First-principles data

compound; method; work function [eV]; observed
body-centered cubic barium(100); r2SCAN+rVV10; 2.37; Ba (bcc, Im-3m): work function 2.5 eV (photoelectric)